Calculated properties

the gas-phase abstraction SiHCl3 + CH3 → SiHCl2 + CH3Cl by ωB97M-V//ωB97X-D3(BJ) => molar reaction enthalpy Δ_rH at T = 298 K 113.6 kJ mol⁻¹, reaction Gibbs free energy (T = 100 °C, p = 1 bar) 105.8 kJ mol⁻¹, reaction Gibbs free energy (T = 200 °C, p = 1 bar) 104.1 kJ mol⁻¹, reaction Gibbs free energy (T = 300 °C, p = 1 bar) 102.8 kJ mol⁻¹, reaction Gibbs free energy (T = 400 °C, p = 1 bar) 101.6 kJ mol⁻¹
a-Si2N2O with coverages of 1.7 nm⁻² for NH2, 3.4 nm⁻² for OH and 3.4 nm⁻² for NH, etch step (*NH)2(*O)Si(OH) + HF(g) → (*NH)2(*O)SiF + H2O(g) (HF replacing OH), attack on the 1.62 Å bond of the Si with pre-reaction bonds to O (1.62, 1.66 Å) and N (1.70, 1.73 Å), in a cell of 1.18 nm² by transition-state theory on r2SCAN+rVV10 (remark: this method missed its lab check on barriers; its edge-sharing tetrahedra may be unusually reactive; one patch of a glass that a learned potential made; one site of one small amorphous model; the surface is metastable, as it has a lower form) => log base 10 of the number of barrier crossings per second per open site from the gas at 250 °C and 1 Torr -3.6, log base 10 of the number of barrier crossings per second per open site from the gas at 600 °C and 1 Torr -1.2, common logarithm of the rate coefficient in s⁻¹ for crossing the barrier from the adsorbed state at 25 °C -8.7, common logarithm of the rate coefficient in s⁻¹ for crossing the barrier from the adsorbed state at 250 °C 0.3, common logarithm of the rate coefficient in s⁻¹ for crossing the barrier from the adsorbed state at 600 °C 5.0
amorphous In-Ga-Zn oxide (In:Ga:Zn = 3:1:1), O atom (bonded to 4 In at 2.12 to 2.27 Å), defect-free, quenched sample 1 by r2SCAN meta-GGA (remark: such values missed their lab check; a learned potential made the glass) => ¹⁷O C_Q 2.15 MHz, asymmetry η_Q of the quadrupole coupling tensor 0.83
Hf0.5Zr0.5O2:Sn (Pca2₁, Sn on 12.5% of cation sites), σ = 0, Hf14Zr14Sn4O64 SQS (one configuration), lowest path found for P reversal of 32 f.u., no constraint on the path by DFT (PBEsol) (remark: not checked against measurements; the saddle is unconfirmed) => activation barrier for ferroelectric switching 50.8 meV per formula unit
unsupported 8-cation-layer (101) slab cleaved from ferroelectric o-ZrO2 (Pca21), polar axis: c, adsorbed HCl: 3 per face, cell area: 37 Å² by r2SCAN+rVV10 (remark: not checked against measurements; it may have no barrier to the lower form; only metastable) => mean Bader charge of the cations in cation layer 7 from the face the polarization points toward 2.70 e, mean Bader charge of the cations in cation layer 8 from the face the polarization points toward 2.62 e
Si_C near the interface of SiO2 with the polar (0001) and (000-1) faces of 4H-SiC, 5.8 Å into 4H-SiC from interface 2 (C face, (000-1), 4H-SiC/SiO2), site bonded to 4 Si by r2SCAN meta-GGA (remark: one site in one model; the same calculation in HSE06 missed its lab check) => +1/0 trap level above the valence band edge of 4H-SiC 0.11 eV
SiH2(NMe2)2 adsorbed on Si(100)-(2×1), with one H on each dimer atom, coverage 0.85 × 10¹⁴ cm⁻², molecular state by r2SCAN+rVV10 (remark: not checked against measurements) => binding energy to the surface (negative if bound) -0.49 eV
C2H5* → CH3* + CH2* on Mo(321) by harmonic transition-state theory on optB88-vdW//rev-vdW-DF2 (remark: the same calculation in rev-vdW-DF2 missed its lab check on barriers) => 200 °C forward rate constant, log10(k/s⁻¹) -0.7, 300 °C forward rate constant, log10(k/s⁻¹) 1.8, 400 °C forward rate constant, log10(k/s⁻¹) 3.6, log10 of the site-normalized backward rate constant in s⁻¹ at unit coverages, 300 °C -1.7
a-InGaZnO4, O atom (bonded to 1 In and 3 Zn; 3.18 Å from the defect) at interstitial H (charge +1; as a hydroxyl; nearest metals Zn at 2.3 Å, Ga at 2.4 Å, Zn at 2.8 Å, In at 3.0 Å and Ga at 3.1 Å) by HSE06 on r2SCAN geometries (remark: such values missed their lab check; a learned potential made the glass; the structure isn't a minimum in HSE06; includes a lasting rearrangement of the glass) => ¹⁷O C_Q 1.81 MHz
one platinum atom incorporated on the silicon sublattice of NiSi at 5.0 Å below the Ni/Si-terminated (010) face, axis convention b < a < c by rev-vdW-DF2 (remark: this method missed its lab check on pure metals) => energy to replace one silicon atom with platinum using the elemental solids as reservoirs 1.52 eV
B-Ta2O5 (C2/c), N on O's site, on the 8f site with 2 Ta neighbours at a mean 1.92 Å by r2SCAN meta-GGA (remark: this charge state isn't settled) => d_min(N–O), q = +5 1.24 Å, off-centre displacement of the N atom at charge +5 1.82 Å, d_min(N–O), q = +2 1.32 Å, off-centre displacement of the N atom at charge +2 0.79 Å
reaction Al(N(CH3)2)2(Me-amd)* → Al(N(CH3)2)(Me-amd)* + N(CH3)2* on Al-terminated RuAl(100), Me-amd: N,N'-dimethylacetamidinate by harmonic transition-state theory on r2SCAN+rVV10//rev-vdW-DF2 (remark: the same calculation in rev-vdW-DF2 missed its lab check on barriers) => 200 °C forward rate constant, log10(k/s⁻¹) 2.2, 300 °C forward rate constant, log10(k/s⁻¹) 4.2, 400 °C forward rate constant, log10(k/s⁻¹) 5.6, log10 of the site-normalized backward rate constant in s⁻¹ at unit coverages, 300 °C 8.7, log10 of the reactive sticking coefficient at 300 °C 0.0
Ge, divacancy (V_{Ge}–V_{Ge}), at the measured lattice, charge -3, spin 1/2, about C1 symmetry, nucleus: Ge with 4 Ge at 2.46 to 2.52 Å, 5.63 Å from the atom with the most spin by PBEsol on HSE06 geometries (remark: probably depends on the cell's size; sensitive to the k-mesh; rough, as it's sensitive to the k-mesh; the isotropic part lacks core polarization) => ⁷³Ge isotropic HF parameter a -12.7 MHz, anisotropic ⁷³Ge hyperfine coupling constant b (A∥ = a + 2b) -0.76 MHz
rutile TiO2 with 2 Lu for Ti and 1 O vacancy in 12 formula units, lowest arrangement found, stress-free, space group Pm by HSE06 on r2SCAN+rVV10 geometries (remark: not checked against measurements; the rutile cell can't hold a distortion that may lower it; 4f levels left out) => calculated E_gap 3.58 eV
polar Pca2₁ phase of HfO2 with 6.25 cat.% Al and compensating vacancies on 1.56% of O sites, film orientation (111), biaxial strain -1%, one Hf30Al2O63 SQS, switching path: uniform, via tetragonal by DFT-LDA (remark: the same calculation in r2SCAN+rVV10 missed its lab check; the tetragonal structure is distorted; real films switch at far lower fields) => forward intrinsic coercive field (maximum-slope estimate from the switching path) 7.6 MV/cm, intrinsic coercive field for backward switching, from the steepest slope of the energy path 6.5 MV/cm
decomposition of adsorbed CH3C to adsorbed CH3 and adsorbed atomic carbon on the Pt(111) surface by RPBE//rev-vdW-DF2 => activation energy from the adsorbed reactant 2.00 eV
the gas-phase reaction ZrMe3 → ZrMe2 + Me by a collision-limit estimate on CCSD(T)//PBE0-D3(BJ) (remark: not checked against measurements; a ground state's spin is unsure) => upper bound on log10(k∞/s⁻¹) at 200 °C -17.1, upper bound on log10(k∞/s⁻¹) at 300 °C -11.1, upper bound on log10(k∞/s⁻¹) at 400 °C -6.9
clean Ge(001)-2x1, reaction 2 Bi (top layer) → Bi2(g) + a dimer vacancy (desorption of a group V dimer) at the two atoms of one dimer (bare Bi and bare Bi), 2.56 nm² surface cell by RPBE//r2SCAN+rVV10 (remark: not checked against measurements; its electronic state is in doubt) => net reaction energy to the desorbed, separated products 3.26 eV
β-Si3N4(0001) with NH2 and NH coverages of 6.0 and 6.0 nm⁻², band of the antisymmetric N-H stretch of hydrogen-bonded NH2 bonded to Si (the higher in wavenumber of 2 such; one mode per cell) at the reacting site after the step N-MoF5* + N2H4 → N-MoF4(NHNH2)* + HF (earlier: MoF6 binds at N-H and loses F as HF; one surface proton had also moved), cell area 1.5 nm² by r2SCAN+rVV10 (remark: such values missed their lab check in r2SCAN+rVV10; the product may have lower forms) => harmonic vibrational frequency 3651 1/cm, harmonic wavenumber ν̃ of the deuterated analogue (D instead of H) 2689 1/cm
zincblende Si0.5Ge0.5 (F-43m), Si-site Pd (Pd_{Si}), ordered alloy, total magnetic moment 1 μB for q = -1 and 0 μB for q = -2 by r2SCAN meta-GGA (remark: the spin is unsure; one charge would lose its carrier to a band; such values missed their lab check) => reorganization energy in charge state -1, from the optimized geometry of charge state -2 0.08 eV, Huang–Rhys factor in charge state -1, starting from the geometry of charge state -2 7.1, 1D effective phonon energy ħΩ, charge -1, -1/-2 CCD 11 meV, reorganization energy in charge state -2, from the optimized geometry of charge state -1 0.09 eV, Huang–Rhys factor in charge state -2, starting from the geometry of charge state -1 10, 1D effective phonon energy ħΩ, charge -2, -1/-2 CCD 9 meV
Ru (0001), bare, bis(ethylcyclopentadienyl)ruthenium adsorbed on a full inhibitor layer of pivalic acid (bound by tBuCOOH → C5H9O2* + ½ H2; 3.8 per nm²), 1.57 nm² supercell by r2SCAN+rVV10 => shortest H(molecule)–H(inhibitor) distance 2.09 Å, precursor Ru height relative to the top of the undisturbed layer (highest heavy atom) 3.1 Å, Q_Bader(adsorbate) 0.00 e
transition state of the gas-phase ligand exchange Ni(CH2CHCH2)Cp + Zn(C2H5)2 → Ni(C2H5)Cp + Zn(CH2CHCH2)(C2H5), reaction path with 2S+1 = 1 by ωB97X-D3(BJ) => d(Ni–C) of the breaking bond 2.00 Å, Ni-C Mayer bond order (breaking bond) 0.96, d(Zn–C) of the breaking bond 2.47 Å, Zn-C Mayer bond order (breaking bond) 0.20, length of the forming Ni–C bond 1.98 Å, Mayer bond order (MBO) of the Ni–C bond being formed 0.76
a-InGaZnO (In:Ga:Zn = 2:3:1), Ga atom (bonded to 5 O; 2.63 Å from the defect) at an O vacancy (charge +2; the missing O was bonded to 1 In and 2 Ga; nearest metals In at 2.1 Å, Ga at 2.3 Å, Ga at 2.5 Å, Ga at 2.6 Å and Ga at 3.5 Å) by r2SCAN meta-GGA (remark: such values missed their lab check; a learned potential made the glass; the sign means little, as η is near 1) => NQCC C_Q for Ga-71 6.1 MHz, asymmetry η_Q of the quadrupole coupling tensor 1
vacuum-separated HfO2 (-111) slab containing 6 cation layers and constructed from the monoclinic structure (space group P21/c), bare surfaces by PBEsol on r2SCAN+rVV10 geometries (remark: not checked against measurements) => surface energy (mean of both faces) 1.18 J m-2, energy with respect to the bulk monoclinic (P21/c) phase 266.8 meV per cation, absolute vacuum-level difference between the two surfaces 0.00 eV
gaseous Se(NMe2), name: (dimethylamido)selenium by ωB97X-D3(BJ) => Hirshfeld atomic charge of Se -0.07 e, net Hirshfeld charge on the dimethylamide ligand 0.07 e, Hirshfeld ρ_s(Se) 0.64, dimethylamido ligand spin population from Hirshfeld analysis 0.36
self-trapped-hole peroxide center with net charge +2 in amorphous In-Zn mixed oxide ([In]:[Zn] = 1:3), on atoms within a few Å of an O site at the top of the valence band, originally bonded to Zn at 1.91 Å, Zn at 1.93 Å, Zn at 1.97 Å, Zn at 2.18 Å, Fermi level at the conduction band minimum, against the perfect film by HISS (remark: a learned potential made the glass; not checked against measurements, and a related check on crystals missed; one site in one model) => E_form, charge state +2 3.14 eV
gaseous GeCl3(OAc)⁻, doublet, anion of: (acetato)trichlorogermane by ωB97X-D3(BJ) => smallest ∠(Cl–Ge–O) 85 deg, maximum bond angle θ(Cl-Ge-O) 147 deg, θ_O-Ge-O 51 deg
TiCl4 on GaN(0001) with the top Ga atoms 75% NH2- and 25% NH3-covered, coverage 0.95 × 10¹⁴ cm⁻², molecular state by rev-vdW-DF2//r2SCAN+rVV10 (remark: not checked against measurements; the slab has an unscreened polarization field) => binding energy to the surface (negative if bound) -0.37 eV
[SiF4(H2O)2] (solvent: water), octahedral, S = 0 by ωB97M-V/SMD//B3LYP-D4 with no outer waters => E_HOMO -12.655 eV, energy of the lowest unoccupied molecular orbital (which may be diffuse) 0.641 eV, implicit solvation energy -133.5 kJ mol⁻¹, net dipole moment 11.39 D
cuprite Cu2O, Cu vacancy (V_{Cu}), charge -1, atom: Cu with 2 O at 1.84 Å, 3.0 Å from the defect by r2SCAN meta-GGA => net Bader charge on Cu in the ground state 0.57 e, change in Cu Bader charge relative to the perfect crystal 0.02 e
the gas-phase dissociation MoO2I2 → MoOI2 + O by ωB97M-V//ωB97X-D3(BJ) (remark: not checked against measurements; unsure, as CCSD(T) disagrees) => energy required to break the bond at T = 0 K 5.67 eV
bare AlN(10-10), band of the antisymmetric deformation of CH3 bonded to N (the higher in wavenumber of 2 such; 2 modes per cell) at the reacting site after the step SiMe3(NMe2) → SiMe3* + NMe2*, cell area 0.9 nm² by rev-vdW-DF2 (remark: not checked against measurements; the product may have lower forms) => IR intensity per cell with the field normal to the surface 2.9 km/mol